DFT results

Q: What does DFT (r2SCAN) give for O vacancy in the vicinity of the a-Al2O3/a-ZrO2 interface (within a-ZrO2, 5.7 Å beyond interface 1, first shell of 3 Zr) (remark: one site in one model; shallow levels aren't counted; a lower structure may be missing)?
A: The most stable defect charge state with the Fermi energy at the amorphous ZrO2 valence-band edge is 2 e and the equilibrium charge state at E_F = E_C in a-ZrO2 is 0.00 e.